Calculated properties

| Formula | Space group | Case | Method | Remark | Result |
|---|---|---|---|---|---|
| D022 VAl3 | I4/mmm | Rh substituting for V, 1 in 9 | PET-OMAD-S (machine-learned potential) | - | substitutional energy -0.72 eV |
| AuInBi | P63mc | (11-20) surface, 6.7 Å film | rev-vdW-DF2 | - | calculated E_g 0.00 eV |
| Zr₂Ge | - | (100) film, approximately 10 Å thick, with Ti on the outermost Zr sites | HISS | - | calculated E_g 0.00 eV |
| BaMg2PtAu | I4mm | (100) surface, 8.7 Å film | r²SCAN | - | workfunction 3.20 eV |
| SrP | P6̄2m | Si-on-P substitution (site 1 of 2), 1 in every 18 substituted | r²SCAN | - | cell parameter a 8.090 Å; cell length c 6.076 Å; mean nearest-neighbor distance d_NN of the dopant site 2.253 Å; volumetric strain based on volume per atom 0.749 % |
| SnSb11 | P3m1 | neutral Sb interstitial, 48-atom cell | GGA-PBEsol | - | mean density of states in a window of roughly ±0.4 eV centred on E_F 0.389 states/eV per atom |
| double perovskite Sr₂AlNbO₆ | - | Re-on-Nb substitution, 1 in every 4 substituted | GGA-PBEsol | doubtful: two programs disagree under PBEsol | substitutional energy 5.14 eV |
| Zr₂NiAsP (112̄0) | P6₃/mmc | 3.8 Å slab | HSE12 | doubtful: it includes the strain energy of another functional's geometry | E_surf 1.71 J/m2 |